Computed values

Within PBEsol, interstitial F in a stack of monoclinic HfO2(010) sandwiched between TiN(001) electrodes (in the electrode, 2.3 Å from interface 1, 9.4×10¹³ cm⁻²) (remark: one site in one model; the defect moves or rebonds away from this site; only its sign was checked against measurements) is found to have a shift in electron barrier height (positive if the EWF increases) of -0.02 eV.